## gaseous GeCl2(OEt), name: dichloro(ethoxo)germanium
ωB97M-V//ωB97X-D3(BJ) results
remark: not checked against measurements
vertical ionization energy: 9.06 eV
adiabatic ionization energy: 7.91 eV
vertical electron affinity: 2.42 eV
adiabatic electron affinity: 3.57 eV
anion vertical detachment energy: 4.34 eV

## gaseous BH(NMe2), name: (dimethylamido)hydridoboron
CCSD(T)//ωB97X-D3(BJ) results
remark: not checked against measurements
vertical ionization energy: 7.52 eV
adiabatic ionization energy: 6.37 eV

## gaseous PO2Cl, name: chlorodioxophosphorus
B2GP-PLYP-D3(BJ)//ωB97X-D3(BJ) results
remark: not checked against measurements
vertical ionization energy: 12.51 eV
adiabatic ionization energy: 12.15 eV
vertical electron affinity: 0.58 eV
adiabatic electron affinity: 2.13 eV
anion vertical detachment energy: 3.41 eV

## gaseous NCl2, name: nitrogen dichloride
CCSD(T)//ωB97X-D3(BJ) results
remark: not checked against measurements
vertical ionization energy: 10.11 eV
adiabatic ionization energy: 10.00 eV
vertical electron affinity: 1.61 eV
adiabatic electron affinity (the anion is in loosely held pieces): 2.11 eV
anion vertical detachment energy (the anion is in loosely held pieces): 4.04 eV

## gaseous PtI, name: platinum monoiodide
CCSD(T)//ωB97X-D3(BJ) results
remark: not checked against measurements; includes a large, rough spin-orbit shift
vertical ionization energy: 8.65 eV
adiabatic electron affinity: 2.41 eV

## gaseous Fe(CO)3(N2), name: tricarbonyl(dinitrogen)iron
r2SCAN-D4//ωB97X-D3(BJ) results
remark: not checked against measurements
vertical ionization energy: 8.32 eV
vertical electron affinity: 1.62 eV
adiabatic electron affinity: 2.30 eV
anion vertical detachment energy: 2.54 eV

## gaseous MoFCl4, name: tetrachlorofluoromolybdenum
CCSD(T)//ωB97X-D3(BJ) results
remark: not checked against measurements; a large triples correction
vertical ionization energy: 9.41 eV

## gaseous MoClBr3, name: tribromochloromolybdenum
CCSD(T)//ωB97X-D3(BJ) results
remark: not checked against measurements
vertical ionization energy: 8.49 eV
adiabatic ionization energy: 8.47 eV
vertical electron affinity: 2.14 eV
adiabatic electron affinity: 2.90 eV
anion vertical detachment energy: 3.44 eV

## gaseous SnH(vinyl), name: hydrido(vinyl)tin
PBE0-D3(BJ)//ωB97X-D3(BJ) results
remark: not checked against measurements
vertical ionization energy: 8.35 eV
adiabatic ionization energy (the cation is rearranged): 6.47 eV
vertical electron affinity: 1.04 eV
adiabatic electron affinity: 1.15 eV
anion vertical detachment energy: 1.13 eV

## gaseous CoCl2(NCMe), name: (acetonitrile)dichlorocobalt
r2SCAN-D4//ωB97X-D3(BJ) results
remark: not checked against measurements
vertical ionization energy: 8.49 eV
adiabatic ionization energy: 8.21 eV
vertical electron affinity: 1.63 eV
adiabatic electron affinity (the anion is in loosely held pieces): 2.06 eV

## gaseous Zn(OAc), name: (acetato)zinc
CCSD(T)//ωB97X-D3(BJ) results
remark: not checked against measurements
vertical ionization energy: 8.19 eV
adiabatic ionization energy: 7.92 eV
vertical electron affinity: 1.39 eV
adiabatic electron affinity (the anion is rearranged): 1.76 eV
anion vertical detachment energy (the anion is rearranged): 2.63 eV

## gaseous Se(iPr)2, name: diisopropylselenium
r2SCAN-D4//ωB97X-D3(BJ) results
remark: this method's mean absolute error is over its lab check's limit
vertical ionization energy: 7.82 eV

## gaseous Mo(Me-amd), name: (N,N'-dimethylacetamidinato)molybdenum
PBE0-D3(BJ)//ωB97X-D3(BJ) results
remark: not checked against measurements
vertical ionization energy: 5.70 eV
adiabatic ionization energy: 5.18 eV
vertical electron affinity: 0.11 eV

## gaseous Zn(dmae), name: (2-dimethylaminoethoxo)zinc
PBE0-D3(BJ)//ωB97X-D3(BJ) results
remark: not checked against measurements
vertical ionization energy: 6.91 eV
vertical electron affinity: 0.61 eV
adiabatic electron affinity (the anion is rearranged): 1.18 eV
anion vertical detachment energy (the anion is rearranged): 1.97 eV

## gaseous WO, name: tungsten monoxide
B2GP-PLYP-D3(BJ)//ωB97X-D3(BJ) results
remark: not checked against measurements; a ground state's spin is unsure
vertical ionization energy: 7.89 eV
adiabatic ionization energy: 7.88 eV

## gaseous RhCl4, name: rhodium tetrachloride
r2SCAN-D4//ωB97X-D3(BJ) results
remark: not checked against measurements
vertical ionization energy: 9.76 eV
adiabatic ionization energy: 9.48 eV
vertical electron affinity: 3.63 eV
adiabatic electron affinity: 4.47 eV
anion vertical detachment energy: 4.53 eV

## gaseous HOCO, name: hydroxyformyl radical
ωB97M-V//ωB97X-D3(BJ) results
remark: not checked against measurements
vertical ionization energy: 10.11 eV
vertical electron affinity: 0.90 eV
anion vertical detachment energy: 2.10 eV

## gaseous Sn(tBu)(NMe2)3, name: (tert-butyl)tris(dimethylamido)tin
ωB97M-V//ωB97X-D3(BJ) results
remark: not checked against measurements
vertical ionization energy: 7.44 eV
adiabatic ionization energy: 6.90 eV
adiabatic electron affinity: 0.10 eV
anion vertical detachment energy: 1.30 eV

## gaseous HfCp2H, name: bis(cyclopentadienyl)hydridohafnium
r2SCAN-D4//ωB97X-D3(BJ) results
remark: not checked against measurements
vertical ionization energy: 5.87 eV
adiabatic ionization energy: 5.78 eV

## gaseous IrOF4, name: tetrafluorooxoiridium
CCSD(T)//ωB97X-D3(BJ) results
remark: not checked against measurements; a large triples correction
vertical ionization energy: 11.66 eV

## gaseous Mg(thd), name: (2,2,6,6-tetramethyl-3,5-heptanedionato)magnesium
ωB97M-V//ωB97X-D3(BJ) results
remark: not checked against measurements
vertical ionization energy: 6.04 eV
adiabatic ionization energy: 5.74 eV
vertical electron affinity: 0.53 eV
adiabatic electron affinity: 0.73 eV
anion vertical detachment energy: 0.90 eV

## gaseous Ir(hfac)(CO)2, name: dicarbonyl(hexafluoroacetylacetonato)iridium
PBE0-D3(BJ)//ωB97X-D3(BJ) results
remark: not checked against measurements
vertical ionization energy: 8.98 eV
adiabatic ionization energy: 8.80 eV
vertical electron affinity: 1.74 eV
adiabatic electron affinity: 2.16 eV
anion vertical detachment energy: 2.48 eV

## gaseous BBr3(CO), name: tribromo(carbonyl)boron
CCSD(T)//ωB97X-D3(BJ) results
remark: not checked against measurements
vertical ionization energy: 10.21 eV
adiabatic ionization energy: 9.87 eV
vertical electron affinity: 0.58 eV
adiabatic electron affinity: 1.85 eV
anion vertical detachment energy: 2.98 eV

## gaseous [InCl3]2, name: indium trichloride dimer
PBE0-D3(BJ)//ωB97X-D3(BJ) results
remark: not checked against measurements
vertical ionization energy: 11.03 eV
adiabatic ionization energy: 10.09 eV
vertical electron affinity: 1.55 eV
adiabatic electron affinity: 2.80 eV
anion vertical detachment energy: 4.41 eV